Relaxed structures from a DFT study of interstitial As in Zn4SeS3 (P-43m)

They can include metastable forms and reference structures, such as a clean host or a free molecule. Learned potentials proposed many of the starting structures, and made any amorphous part.

A periodic cell (AsS18Se6Zn24, charge -3), relaxed in r2SCAN with forces of up to 0.11 eV/Å left:
49
Lattice="-5.4591 -5.4591 5.4591 -5.4591 5.4591 5.4591 -5.4591 0 -10.9182" pbc="T T T"
S -8.069 -0.259 -8.126
Zn -6.532 1.203 -6.853
Zn -9.423 -1.523 -6.805
Se -10.839 -0.001 -5.481
S -8.116 -2.821 -5.436
S -8.163 2.398 -5.392
Se -5.365 -0.263 -5.263
Zn -9.432 -4.326 -4.193
Zn -12.226 4.004 -4.116
Zn -6.88 -1.539 -3.916
Zn -9.454 1.295 -3.909
S -12.812 -2.64 -2.849
S -5.418 2.61 -2.757
S -2.698 -0.105 -2.715
S -10.877 2.665 -2.736
S -5.552 -2.834 -2.556
S -8.064 -0.003 -2.592
As -9.82 -3.342 -2.148
Zn -14.617 -1.622 -1.626
Zn -7.508 -3.975 -1.508
Zn -12.343 1.404 -1.49
Zn -4.128 -1.4 -1.382
Zn -9.448 3.98 -1.413
Zn -6.73 1.374 -1.287
Zn -9.378 -1.304 -1.189
Se -10.987 0 -0.001
S -8.179 2.638 0.04
Se -5.272 0.083 0.148
S -8.049 -2.529 0.424
Zn -12.24 -1.727 1.246
Zn -9.409 -4.111 1.408
Zn -9.637 1.441 1.438
Zn -6.818 4.016 1.37
Zn -3.619 1.58 1.543
Zn -6.733 -1.176 1.63
S -13.531 -0.444 2.541
S -5.445 2.693 2.673
S -5.449 -2.689 2.803
S -8.228 0.161 2.792
Zn -9.7 -1.273 3.911
Zn -6.832 -4.115 4.024
Zn -6.802 1.475 4.075
S -8.282 -2.638 5.063
Se -5.374 5.292 5.288
Se -11.128 0.08 5.352
S -8.189 2.753 5.419
Zn -7.155 -1.115 6.501
Zn -9.722 1.544 6.701
S -8.35 0.313 8.027

A periodic cell (AsS18Se6Zn24, charge -1), relaxed in r2SCAN with forces of up to 0.18 eV/Å left:
49
Lattice="-5.4591 -5.4591 5.4591 -5.4591 5.4591 5.4591 -5.4591 0 -10.9182" pbc="T T T"
S -8.129 -0.086 -8.19
Zn -9.457 -1.457 -6.85
Zn -6.851 1.115 -6.618
S -8.143 -2.79 -5.469
S -8.202 2.542 -5.295
Se -5.413 -0.267 -5.236
Zn -9.478 -4.213 -4.21
Zn -12.233 4.035 -4.086
Zn -4.005 1.297 -4.045
Zn -6.909 -1.569 -3.914
Zn -9.541 1.297 -3.917
S -5.425 2.646 -2.773
S -2.658 -0.086 -2.73
S -10.899 2.704 -2.692
S -12.264 -2.01 -2.551
S -8.158 -0.074 -2.631
As -10.48 -3.28 -2.313
Zn -14.659 -1.542 -1.537
Zn -12.331 1.339 -1.468
Zn -4.042 -1.424 -1.426
Zn -6.801 1.361 -1.387
Zn -9.477 4.014 -1.37
Zn -9.357 -1.502 -1.233
Se -10.912 -0.042 -0.017
Se -5.384 -0.018 0.006
S -8.146 2.657 0.015
S -8.024 -2.812 0.178
Zn -12.28 -1.504 1.367
Zn -9.562 1.373 1.38
Zn -3.915 1.387 1.381
Zn -6.799 3.991 1.39
Zn -6.809 -1.329 1.453
S -13.58 -0.129 2.72
S -8.181 0.038 2.724
S -5.345 2.697 2.67
S -5.491 -2.665 2.773
S -10.915 2.62 2.823
Zn -9.543 -1.422 3.947
Zn -6.772 -4.147 4.041
Zn -6.794 1.45 3.999
Zn -12.348 1.293 4.094
S -8.215 -2.776 5.264
Se -5.356 5.289 5.325
Se -10.893 -0.062 5.44
Se -5.402 0.035 5.385
S -8.146 2.751 5.404
Zn -7.201 -1.046 6.453
Zn -9.684 1.608 6.723
S -8.416 0.318 8.062

A periodic cell (AsS18Se6Zn24, charge +1), relaxed in r2SCAN with forces of up to 0.22 eV/Å left:
49
Lattice="-5.4591 -5.4591 5.4591 -5.4591 5.4591 5.4591 -5.4591 0 -10.9182" pbc="T T T"
Zn -6.784 1.273 -6.854
S -8.213 -2.587 -5.411
Se -5.411 -0.047 -5.42
S -8.09 2.315 -5.211
Zn -6.864 -1.333 -3.987
Zn -9.554 -3.857 -3.945
Zn -9.611 1.222 -3.857
S -10.83 2.86 -2.758
S -5.483 -2.718 -2.715
S -2.757 0.06 -2.722
S -5.547 2.752 -2.723
S -11.034 -2.635 -2.63
S -8.218 -0.071 -2.587
Zn -4.091 -1.358 -1.458
Zn -6.889 -4.014 -1.379
Zn -6.9 1.428 -1.37
Zn -9.43 4.121 -1.372
Zn -9.569 -1.402 -1.275
Zn -12.204 1.685 -1.332
As -14.315 -0.361 -0.901
S -8.232 -2.738 0.044
Se -5.516 -0.043 -0.049
Se -10.973 0.063 0.01
S -8.198 2.749 0.035
Zn -4.086 1.294 1.3
Zn -9.585 -4.018 1.429
Zn -12.408 -1.36 1.381
Zn -6.946 -1.345 1.393
Zn -9.561 1.433 1.412
Zn -6.902 4.114 1.429
S -5.671 2.463 2.609
S -5.517 -2.611 2.734
S -8.332 -0.051 2.73
S -2.718 -0.006 2.686
S -13.681 0.09 2.723
Zn -6.988 -3.888 3.987
Zn -9.653 -1.402 4.081
Zn -4.08 -1.331 4.067
Zn -7.039 1.268 4.084
Zn -4.149 2.987 4.094
S -8.198 2.804 5.389
Se -5.571 -5.17 5.499
S -8.286 -2.668 5.504
Se -10.97 0.037 5.496
Se -5.531 -0.002 5.492
Zn -9.671 1.618 6.745
Zn -6.845 4.05 6.809
Zn -6.951 -1.358 6.898
S -8.089 0.451 8.014

A periodic cell (AsS18Se6Zn24, charge +3), relaxed in r2SCAN with forces of up to 0.16 eV/Å left:
49
Lattice="-5.4591 -5.4591 5.4591 -5.4591 5.4591 5.4591 -5.4591 0 -10.9182" pbc="T T T"
Zn -6.962 -1.509 -9.334
Zn -9.474 -4.016 -6.809
Zn -9.45 3.914 -6.832
Zn -6.918 1.302 -6.712
S -8.01 -2.536 -5.803
Se -10.907 0.002 -5.397
Se -5.463 -0.025 -5.367
S -8.161 2.719 -5.381
Se -10.849 -5.396 -5.307
Zn -12.246 -1.496 -4.111
Zn -9.445 1.345 -4.029
Zn -4.091 1.384 -3.957
Zn -6.816 -1.367 -3.926
As -9.408 -4.018 -3.764
S -10.805 2.75 -2.777
S -5.496 -2.763 -2.658
S -13.633 0.003 -2.711
S -8.211 -0.048 -2.653
S -2.743 -0.022 -2.653
S -5.493 2.711 -2.658
S -10.985 -2.754 -2.545
Zn -12.062 1.372 -1.476
Zn -6.839 -4.023 -1.255
Zn -4.108 -1.396 -1.349
Zn -6.879 1.381 -1.332
Zn -9.491 -1.376 -1.248
Zn -9.581 3.929 -1.196
S -8.222 -2.759 0.101
Se -10.938 -0.004 0.099
Se -5.472 -0.006 0.056
S -8.188 2.67 0.111
Zn -6.98 -1.294 1.37
Zn -4.13 1.464 1.392
Zn -12.307 -1.427 1.476
Zn -9.522 1.384 1.508
Zn -6.895 4.053 1.468
S -5.441 -2.744 2.745
S -2.702 0.123 2.659
S -8.194 -0.002 2.822
S -5.476 2.75 2.8
S -13.677 -0.104 2.962
Zn -4.086 -1.15 3.945
Zn -7.012 -3.999 4.069
Zn -9.556 -1.397 4.073
Zn -6.846 1.39 4.11
S -8.221 -2.698 5.498
Se -10.949 -0.054 5.504
S -8.151 2.769 5.473
Zn -9.516 1.396 6.694

A periodic cell (AsS18Se6Zn24, charge +5), relaxed in r2SCAN with forces of up to 0.14 eV/Å left:
49
Lattice="-5.4591 -5.4591 5.4591 -5.4591 5.4591 5.4591 -5.4591 0 -10.9182" pbc="T T T"
Se -5.44 0.02 -10.785
Zn -7.012 -1.544 -9.313
S -8.182 0.037 -8.151
Zn -9.418 3.867 -6.87
Zn -6.92 1.28 -6.686
Se -5.453 -0.025 -5.375
S -8.153 2.723 -5.385
Se -10.937 0.062 -5.344
S -8.321 -2.917 -5.247
Zn -9.465 1.404 -3.986
As -9.533 -4.15 -3.866
Zn -6.673 -1.226 -3.745
S -10.845 -2.814 -2.653
S -13.641 -0.022 -2.732
S -2.725 -0.003 -2.67
S -5.467 2.732 -2.656
S -10.891 2.75 -2.681
S -8.189 0.032 -2.637
Zn -12.016 1.161 -1.517
Zn -6.768 -3.923 -1.257
Zn -9.372 -1.36 -1.261
Zn -4.062 -1.356 -1.342
Zn -6.834 1.43 -1.308
Zn -9.573 3.961 -1.213
S -8.194 -2.763 0.095
Se -10.857 -0.045 0.091
Se -5.451 0.006 0.058
S -8.164 2.728 0.074
Zn -7.025 -1.223 1.317
Zn -12.23 -1.47 1.412
Zn -4.124 1.424 1.449
Zn -9.539 -4.056 1.5
Zn -9.471 1.428 1.472
Zn -6.88 4.068 1.468
S -5.444 -2.749 2.733
S -13.678 0.034 2.814
S -8.188 0.026 2.819
S -10.873 2.718 2.806
S -5.476 2.757 2.794
Zn -4.316 -1.091 3.918
Zn -7.087 -3.917 4.012
Zn -9.538 -1.373 4.072
Zn -6.855 1.419 4.094
S -8.249 -2.713 5.528
Se -10.978 -0.05 5.463
S -8.145 2.785 5.459
Zn -9.523 1.397 6.595
Zn -6.782 -1.514 6.738
Zn -9.511 1.4 9.428

A periodic cell (AsS18Se6Zn24, charge -2, atomic moments summing to 0.6 μB), relaxed in r2SCAN with forces of up to 0.23 eV/Å left:
49
Lattice="-5.4591 -5.4591 5.4591 -5.4591 5.4591 5.4591 -5.4591 0 -10.9182" pbc="T T T"
S -8.116 -0.155 -8.191
Zn -9.463 -1.463 -6.837
Zn -6.786 1.167 -6.732
S -8.127 -2.78 -5.478
Se -10.868 0 -5.47
Se -5.41 -0.249 -5.261
S -8.208 2.456 -5.257
Zn -9.42 -4.243 -4.214
Zn -12.217 4.029 -4.121
Zn -6.894 -1.555 -3.921
Zn -9.52 1.276 -3.863
S -2.671 -0.081 -2.744
S -5.394 2.631 -2.748
S -10.892 2.712 -2.705
S -12.605 -2.314 -2.563
S -8.1 -0.054 -2.596
As -10.211 -3.311 -2.27
Zn -14.62 -1.564 -1.578
Zn -12.337 1.379 -1.489
Zn -7.088 -4.106 -1.42
Zn -4.071 -1.397 -1.43
Zn -9.468 4.015 -1.38
Zn -6.767 1.376 -1.345
Zn -9.392 -1.411 -1.249
Se -10.959 -0.034 -0.017
S -8.155 2.657 0.028
Se -5.342 0.021 0.062
S -8.044 -2.717 0.225
Zn -12.258 -1.619 1.338
Zn -9.454 -4.141 1.392
Zn -9.588 1.383 1.388
Zn -3.807 1.456 1.449
Zn -6.793 3.994 1.392
Zn -6.8 -1.282 1.494
S -13.527 -0.258 2.668
S -8.199 0.07 2.743
S -5.383 2.677 2.675
S -5.491 -2.661 2.776
S -10.941 2.622 2.841
Zn -6.776 -4.149 4.031
Zn -9.579 -1.37 3.959
Zn -6.788 1.434 4.032
S -8.222 -2.748 5.213
Se -5.326 5.291 5.301
Se -10.974 -0.004 5.405
S -8.152 2.772 5.372
Zn -7.201 -1.091 6.543
Zn -9.697 1.633 6.687
S -8.384 0.394 8.005

A periodic cell (AsS18Se6Zn24, charge +2, atomic moments summing to 0.6 μB), relaxed in r2SCAN with forces of up to 0.13 eV/Å left:
49
Lattice="-5.4591 -5.4591 5.4591 -5.4591 5.4591 5.4591 -5.4591 0 -10.9182" pbc="T T T"
Zn -6.774 1.271 -6.883
Zn -9.682 2.953 -6.664
S -8.23 -2.612 -5.429
Se -5.436 -0.037 -5.422
S -8.067 2.394 -5.232
Zn -9.571 -3.883 -3.952
Zn -6.862 -1.355 -3.996
Zn -9.597 1.228 -3.874
S -10.841 2.847 -2.773
S -5.495 -2.721 -2.715
S -11.015 -2.649 -2.652
S -2.775 0.05 -2.717
S -5.513 2.736 -2.699
S -8.206 -0.057 -2.618
Zn -6.896 -4.014 -1.385
Zn -4.108 -1.365 -1.442
Zn -6.9 1.425 -1.362
Zn -12.19 1.691 -1.352
Zn -9.458 4.12 -1.364
Zn -9.55 -1.399 -1.307
As -14.222 -0.256 -0.786
S -8.239 -2.738 0.031
Se -5.513 -0.025 -0.03
Se -10.979 0.053 -0.015
S -8.214 2.746 0.026
Zn -4.097 1.325 1.322
Zn -9.574 -4.026 1.42
Zn -6.949 -1.347 1.379
Zn -9.575 1.446 1.408
Zn -6.944 4.149 1.392
Zn -12.304 -1.342 1.477
S -5.626 2.579 2.64
S -5.523 -2.612 2.733
S -8.32 -0.029 2.707
S -2.728 0.004 2.69
S -13.693 0.073 2.711
Zn -6.989 -3.898 3.961
Zn -7.038 1.304 4.046
Zn -9.614 -1.381 4.077
Zn -4.096 -1.328 4.061
Se -5.566 -5.267 5.436
S -8.212 2.782 5.404
S -8.271 -2.687 5.49
Se -10.971 0.037 5.48
Se -5.535 0.028 5.479
Zn -9.69 1.606 6.754
Zn -6.898 4.019 6.841
Zn -6.908 -1.407 6.852
S -8.15 0.336 8.049

A periodic cell (AsS18Se6Zn24, charge +4, atomic moments summing to 0.7 μB), relaxed in r2SCAN:
49
Lattice="-5.4591 -5.4591 5.4591 -5.4591 5.4591 5.4591 -5.4591 0 -10.9182" pbc="T T T"
Se -5.446 0.018 -10.817
Zn -6.988 -1.525 -9.331
S -8.181 0.042 -8.165
Zn -9.431 3.879 -6.863
Zn -6.915 1.309 -6.711
S -8.171 -2.735 -5.513
Se -10.932 0.042 -5.368
Se -5.451 -0.01 -5.388
S -8.164 2.72 -5.379
Zn -9.473 1.381 -3.994
As -9.491 -4.074 -3.852
Zn -6.721 -1.266 -3.829
S -13.625 -0.008 -2.718
S -2.738 -0.01 -2.673
S -5.473 2.717 -2.655
S -10.87 2.751 -2.705
S -10.934 -2.735 -2.585
S -8.2 -0.001 -2.647
Zn -4.081 -1.381 -1.356
Zn -12.085 1.302 -1.428
Zn -6.803 -3.982 -1.275
Zn -9.435 -1.354 -1.252
Zn -6.853 1.404 -1.32
Zn -9.565 3.968 -1.225
S -8.2 -2.759 0.083
Se -10.894 -0.018 0.105
Se -5.456 -0.008 0.054
S -8.17 2.714 0.077
Zn -6.991 -1.272 1.347
Zn -12.261 -1.455 1.442
Zn -4.118 1.415 1.438
Zn -9.537 -4.055 1.492
Zn -9.483 1.414 1.48
Zn -6.882 4.062 1.467
S -5.443 -2.735 2.75
S -8.19 0.006 2.813
S -10.909 2.709 2.793
S -5.471 2.744 2.786
S -13.645 -0.036 2.865
Zn -7.06 -3.958 4.042
Zn -4.154 -1.191 4.038
Zn -9.544 -1.386 4.08
Zn -6.85 1.401 4.087
S -8.239 -2.712 5.527
Se -10.958 -0.044 5.488
S -8.143 2.777 5.459
Zn -9.515 1.408 6.644
Zn -6.79 -1.496 6.773
Zn -9.537 1.369 9.45

A periodic cell (AsS18Se6Zn24, charge +3), relaxed in r2SCAN with forces of up to 0.20 eV/Å left:
49
Lattice="-5.4591 -5.4591 5.4591 -5.4591 5.4591 5.4591 -5.4591 0 -10.9182" pbc="T T T"
S -7.979 0.251 -8.347
Zn -9.294 -0.911 -7.047
Zn -6.778 1.509 -6.765
S -8.29 -2.731 -5.531
Se -5.492 -0.03 -5.459
Se -10.873 0.064 -5.466
S -8.193 2.761 -5.437
Zn -12.311 -1.36 -3.985
Zn -6.848 -1.3 -3.952
Zn -9.458 1.452 -3.99
Zn -12.331 4.017 -4.02
Zn -9.46 -4.184 -3.727
S -2.87 -0.14 -2.808
S -5.561 -2.788 -2.746
S -10.859 -2.672 -2.691
S -13.617 0.003 -2.727
S -8.196 0.036 -2.674
S -5.46 2.721 -2.696
S -10.92 2.752 -2.729
Zn -14.908 -1.45 -1.463
Zn -4.185 -1.509 -1.419
Zn -12.266 1.369 -1.428
Zn -6.837 1.411 -1.351
Zn -6.883 -4.059 -1.313
Zn -9.475 -1.349 -1.319
Zn -9.516 4 -1.315
Se -10.944 0.012 0.026
Se -5.441 -0.03 0.033
S -8.178 2.701 0.036
S -8.2 -2.732 0.072
Zn -9.586 -4.054 1.4
Zn -12.285 -1.424 1.422
Zn -6.978 -1.28 1.387
Zn -9.548 1.415 1.397
Zn -4.132 1.468 1.386
Zn -6.843 4.027 1.383
S -5.236 -2.589 2.731
S -5.457 2.749 2.748
S -13.587 -0.099 2.845
S -8.216 0.058 2.764
Zn -9.587 -1.319 4.013
Zn -6.873 1.436 4.038
Zn -7.445 -4.495 4.321
As -5.207 -2.845 4.985
S -8.22 -2.669 5.435
S -8.161 2.774 5.444
Se -10.917 0.026 5.519
Zn -9.395 1.355 6.797
Se -10.864 0.032 10.853

A periodic cell (AsS18Se6Zn24, charge +2, atomic moments summing to 0.6 μB), relaxed in r2SCAN with forces of up to 0.15 eV/Å left:
49
Lattice="-5.4591 -5.4591 5.4591 -5.4591 5.4591 5.4591 -5.4591 0 -10.9182" pbc="T T T"
Se -5.474 0.007 -10.871
Zn -6.869 -1.415 -9.495
S -8.178 -0.049 -8.123
Zn -9.483 -1.423 -6.788
Zn -6.852 1.362 -6.807
Zn -9.532 4.083 -6.8
Se -5.436 -0.034 -5.462
S -8.232 2.692 -5.489
S -8.171 -2.716 -5.396
Se -10.916 -0.025 -5.42
Zn -9.5 -4.06 -4.054
Zn -6.85 -1.358 -4.034
Zn -9.51 1.415 -4.014
Zn -12.056 -1.348 -3.69
S -5.507 2.665 -2.892
S -5.41 -2.689 -2.75
S -8.17 0.021 -2.709
S -2.683 0.012 -2.732
S -10.916 2.737 -2.729
S -10.779 -2.797 -2.562
S -13.632 0.037 -2.611
Zn -6.852 -4.003 -1.534
Zn -9.525 4.115 -1.475
Zn -4.01 -1.388 -1.409
Zn -6.847 1.41 -1.393
Zn -9.404 -1.383 -1.324
Zn -12.285 1.479 -1.335
S -8.145 2.826 -0.107
S -8.08 -2.774 0.009
Se -10.897 0.001 -0.012
Se -5.38 0.05 -0.041
Zn -9.561 1.592 1.205
Zn -9.456 -4.12 1.327
Zn -12.386 -1.411 1.283
Zn -6.754 -1.388 1.305
Zn -6.887 4.003 1.432
Zn -4.138 1.297 1.584
S -8.081 0.226 2.427
S -13.601 -0.002 2.685
S -5.477 -2.672 2.773
S -5.452 2.768 2.765
Zn -9.79 -1.049 3.184
Zn -6.798 -4.09 4.037
Zn -6.821 1.462 4.083
As -8.482 -0.8 5.295
Se -10.899 -0.038 5.467
S -8.204 2.717 5.476
S -8.009 -2.906 5.797
Zn -9.511 1.485 6.972

A periodic cell (AsS18Se6Zn24, charge +2, atomic moments summing to 0.6 μB), relaxed in r2SCAN with forces of up to 0.19 eV/Å left:
49
Lattice="-5.4591 -5.4591 5.4591 -5.4591 5.4591 5.4591 -5.4591 0 -10.9182" pbc="T T T"
Zn -7.435 1.086 -6.52
S -8.12 -2.637 -5.516
Se -5.422 0.075 -5.495
Se -10.936 -5.378 -5.43
S -8.254 2.819 -5.39
Zn -8.892 -4.405 -4.41
Zn -6.838 -1.364 -4.02
Zn -9.579 1.452 -4.012
S -5.425 -2.667 -2.761
S -8.127 0.109 -2.773
As -10.892 -4.429 -2.746
S -10.992 -2.296 -2.659
S -2.724 0.013 -2.733
S -10.917 2.83 -2.729
Zn -6.761 -3.998 -1.407
Zn -4.066 -1.343 -1.398
Zn -12.258 1.454 -1.444
Zn -6.802 1.457 -1.392
Zn -9.422 4.028 -1.397
Zn -9.327 -1.227 -1.326
S -8.139 -2.705 -0.04
Se -5.469 0.025 0
Se -10.875 0.071 -0.017
S -8.144 2.754 0.012
Zn -12.099 -1.492 1.347
Zn -9.421 -4.001 1.399
Zn -1.484 -1.418 1.397
Zn -6.872 -1.343 1.4
Zn -9.485 1.445 1.41
Zn -4.151 1.46 1.402
Zn -6.842 4.119 1.391
S -10.814 -2.751 2.739
S -5.548 -2.738 2.714
S -13.395 -0.118 2.738
S -2.954 -0.095 2.723
S -8.183 0.041 2.73
S -5.481 2.796 2.758
Zn -6.938 -4.001 4.045
Zn -4.253 -1.479 4.101
Zn -9.501 -1.345 4.053
Zn -6.878 1.444 4.052
S -8.217 2.76 5.443
S -8.231 -2.712 5.486
Se -10.896 0.03 5.454
Se -5.491 0.057 5.48
Zn -7.055 -1.228 6.775
Zn -9.567 1.47 6.844
S -8.25 0.119 8.224
Zn -9.516 -1.368 9.476

A periodic cell (AsS18Se6Zn24, charge +1), relaxed in r2SCAN with forces of up to 0.14 eV/Å left:
49
Lattice="-5.4591 -5.4591 5.4591 -5.4591 5.4591 5.4591 -5.4591 0 -10.9182" pbc="T T T"
As -7.371 -1.969 -8.524
S -8.204 0.113 -7.892
Zn -9.616 -1.421 -6.664
Zn -6.796 1.518 -6.646
Se -10.968 0.075 -5.36
S -8.269 -2.763 -5.303
Se -5.475 0.033 -5.32
S -8.228 2.794 -5.34
Zn -12.294 -1.426 -4.02
Zn -6.955 -1.368 -4.005
Zn -9.53 1.44 -3.969
Zn -9.536 -4.103 -3.872
S -5.554 -2.752 -2.798
S -2.681 0.027 -2.753
S -10.936 -2.734 -2.652
S -13.577 0.013 -2.73
S -8.219 0.043 -2.645
S -5.437 2.723 -2.649
S -10.791 2.677 -2.336
Zn -4.177 -1.347 -1.615
Zn -14.874 -1.42 -1.458
Zn -6.823 -4.067 -1.355
Zn -9.529 -1.392 -1.351
Zn -6.831 1.405 -1.337
Zn -12.388 1.291 -1.161
Zn -9.412 4.153 -1.137
S -8.183 -2.743 -0.015
Se -5.383 -0.018 -0.013
Se -10.915 -0.077 0.118
S -8.123 2.705 0.115
Zn -6.841 -1.411 1.314
Zn -9.492 -3.997 1.445
Zn -9.521 1.387 1.44
Zn -3.966 1.373 1.358
Zn -6.773 4.063 1.433
Zn -12.314 -1.413 1.537
S -5.41 -2.63 2.684
S -8.182 -0.103 2.655
S -5.361 2.686 2.715
S -13.65 -0.029 2.845
Zn -6.837 -3.947 3.94
Zn -6.788 1.246 3.872
Zn -9.486 -1.395 4.102
S -8.387 2.517 4.98
S -8.118 -2.737 5.461
Se -10.865 0.011 5.501
Zn -6.857 4.015 5.667
Zn -9.445 1.452 6.877
Se -10.756 0.171 10.721

A periodic cell (AsS18Se6Zn24, atomic moments summing to 0.6 μB), relaxed in r2SCAN with forces of up to 0.18 eV/Å left:
49
Lattice="-5.4591 -5.4591 5.4591 -5.4591 5.4591 5.4591 -5.4591 0 -10.9182" pbc="T T T"
Zn -6.831 1.371 -6.908
Zn -9.488 4.046 -6.809
S -8.192 -2.53 -5.593
S -8.175 2.626 -5.499
Se -10.922 0.019 -5.442
Se -5.434 0.038 -5.435
Zn -9.737 -3.674 -4.218
Zn -6.829 -1.367 -4.037
Zn -9.503 1.376 -4.029
Zn -12.272 4.043 -4.009
S -11.017 -2.58 -2.68
S -5.252 -2.522 -2.691
S -8.169 -0.005 -2.7
S -2.539 -0.011 -2.699
S -5.241 2.5 -2.681
S -10.987 2.607 -2.693
Zn -9.512 -1.348 -1.354
Zn -6.814 1.344 -1.358
Zn -6.669 -3.693 -1.255
Zn -3.891 -1.278 -1.322
Zn -12.406 1.355 -1.325
Zn -9.749 3.79 -1.144
S -8.174 -2.631 0.096
Se -16.309 0.01 0.078
Se -10.941 -0.024 0.069
Se -5.407 -0.004 0.065
S -8.169 2.559 0.135
Zn -12.055 -1.78 1.3
Zn -9.326 -4.179 1.402
Zn -4.03 1.451 1.402
Zn -6.814 3.998 1.382
Zn -6.844 -1.337 1.484
Zn -9.551 1.332 1.539
S -13.325 1.144 2.336
S -5.44 -2.701 2.745
S -2.691 0.04 2.669
S -8.17 -0.001 2.829
S -5.42 2.732 2.763
As -13.426 -0.893 3.016
Zn -4.075 -1.267 3.969
Zn -6.771 -4.032 4.117
Zn -9.51 -1.43 4.07
Zn -6.839 1.433 4.1
Se -10.933 0.019 5.422
S -8.155 -2.71 5.473
S -8.146 2.739 5.511
Zn -6.928 -1.31 6.867
Zn -9.541 1.414 6.858
S -8.258 0.019 8.216

A periodic cell (AsS18Se6Zn24, atomic moments summing to 0.6 μB), relaxed in r2SCAN with forces of up to 0.23 eV/Å left:
49
Lattice="-5.4591 -5.4591 5.4591 -5.4591 5.4591 5.4591 -5.4591 0 -10.9182" pbc="T T T"
S -8.227 -0.148 -8.045
Zn -9.586 -1.537 -6.767
Zn -6.897 1.361 -6.824
Se -5.487 -0.061 -5.461
S -8.251 2.708 -5.483
Se -10.962 -0.06 -5.4
S -8.208 -2.729 -5.339
Zn -4.064 1.336 -4.103
Zn -9.558 1.377 -4.071
Zn -9.545 -4.068 -4.009
Zn -6.87 -1.394 -3.993
Zn -12.135 -1.215 -3.632
S -2.735 -0.156 -2.871
S -5.546 2.676 -2.884
S -8.215 -0.003 -2.717
S -10.927 2.735 -2.737
S -10.812 -2.774 -2.542
S -13.658 0.139 -2.522
Zn -6.861 1.398 -1.451
Zn -4.026 -1.459 -1.428
Zn -9.532 4.081 -1.449
Zn -9.426 -1.406 -1.292
Zn -12.294 1.521 -1.289
Se -5.476 -0.057 -0.084
S -8.177 2.745 -0.114
S -8.131 -2.8 0.039
Se -10.917 0.003 -0.002
Se -0.076 0.031 0.04
Zn -12.389 -1.398 1.318
Zn -9.542 1.512 1.286
Zn -6.803 3.93 1.322
Zn -6.816 -1.442 1.392
Zn -1.449 -1.414 1.428
Zn -4.292 1.078 1.619
S -8.178 0.139 2.519
S -5.297 -2.8 2.566
S -13.639 -0.013 2.717
S -10.925 2.702 2.736
S -5.543 2.683 2.837
Zn -6.701 -4.305 3.716
Zn -9.662 -1.28 3.651
Zn -12.279 1.336 4.078
Zn -6.919 1.314 4.091
Zn -4.122 4.079 4.103
S -7.805 -2.423 4.335
Se -10.834 -0.106 5.404
S -8.164 2.713 5.439
As -8.312 -2.675 6.397
Zn -9.393 1.301 6.776

A periodic cell (AsS18Se6Zn24, charge -1), relaxed in r2SCAN with forces of up to 0.17 eV/Å left:
49
Lattice="-5.4591 -5.4591 5.4591 -5.4591 5.4591 5.4591 -5.4591 0 -10.9182" pbc="T T T"
S -7.936 -1.266 -7.616
Zn -6.753 1.649 -6.9
Se -5.492 0.017 -5.516
S -8.127 2.809 -5.459
S -8.211 -2.996 -5.245
Zn -6.866 -1.458 -4.142
Zn -9.352 1.331 -4.149
Zn -9.607 -4.215 -3.914
S -10.745 -2.54 -2.762
S -8.066 0.003 -2.771
S -10.721 2.585 -2.815
S -2.834 0.011 -2.724
Zn -14.876 -1.388 -1.495
Zn -6.873 -4.037 -1.404
Zn -4.103 -1.402 -1.391
Zn -9.412 -1.281 -1.395
Zn -6.843 1.445 -1.423
Zn -12.296 1.477 -1.443
Zn -9.56 3.999 -1.395
S -8.205 -2.725 -0.004
Se -10.903 0.031 -0.018
Se -5.527 -0.008 -0.014
S -8.185 2.733 0.007
Zn -9.582 -4.064 1.36
Zn -6.884 -1.424 1.411
Zn -12.309 -1.333 1.411
Zn -9.531 1.421 1.382
Zn -4.293 1.542 1.358
Zn -6.942 4.15 1.385
As -2.342 0.643 2.18
S -5.626 -2.879 2.721
S -10.913 -2.687 2.712
S -8.189 0.03 2.678
S -10.926 2.726 2.719
S -5.568 2.86 2.723
S -13.646 -0.059 2.824
Zn -9.527 -1.324 4.007
Zn -6.87 1.414 4
Zn -6.975 -4.149 4.154
Zn -4.352 -1.804 4.304
S -8.215 -2.605 5.39
Se -10.936 0.023 5.449
Se -5.417 0.041 5.373
S -8.222 2.689 5.396
Zn -6.754 3.892 6.738
Zn -6.805 -1.349 6.8
Zn -9.524 1.422 6.872
S -8.125 0.041 8.126
Se -10.828 -0.079 10.823

A periodic cell (AsS18Se6Zn24, charge -1), relaxed in r2SCAN with forces of up to 0.21 eV/Å left:
49
Lattice="-5.4591 -5.4591 5.4591 -5.4591 5.4591 5.4591 -5.4591 0 -10.9182" pbc="T T T"
Zn -7.023 1.165 -6.91
S -8.111 -2.779 -5.493
Se -5.449 -0.034 -5.494
S -8.248 2.615 -5.481
Se -10.937 -0.045 -5.437
Zn -9.361 -4.175 -4.136
Zn -6.827 -1.415 -4.074
Zn -12.316 4.032 -4.055
Zn -9.543 1.351 -4.028
As -11.317 -3.267 -3.243
S -2.741 -0.045 -2.777
S -8.055 0.081 -2.743
S -10.906 2.706 -2.729
S -5.446 -2.631 -2.636
S -11.117 -1.686 -1.727
Zn -6.843 -4.076 -1.45
Zn -12.224 1.274 -1.429
Zn -6.763 1.483 -1.433
Zn -9.496 4.07 -1.448
Zn -4.034 -1.344 -1.336
Zn -9.151 -1.044 -1.064
Se -5.485 0.014 0.009
S -8.121 2.783 -0.03
S -8.078 -2.754 0.052
Se -10.805 0.317 0.297
Zn -12.243 -1.448 1.173
Zn -9.51 -4.079 1.336
Zn -4.044 1.362 1.391
Zn -6.803 4.075 1.377
Zn -6.805 -1.408 1.452
Zn -9.361 1.637 1.578
S -10.899 -2.714 2.602
S -2.924 -0.228 2.701
S -13.549 -0.09 2.68
S -8.122 0.039 2.743
S -5.446 2.699 2.687
S -5.515 -2.815 2.761
Zn -9.578 -1.353 3.918
Zn -4.013 3.988 3.998
Zn -6.909 -4.144 4.074
Zn -4.148 -1.552 4.139
Zn -6.796 1.406 4.091
S -8.382 -2.783 5.26
Se -10.899 0.009 5.417
S -8.185 2.714 5.448
Se -5.451 5.338 5.375
Zn -7.042 -1.458 6.677
Zn -9.542 1.414 6.851
S -8.238 0.009 8.126
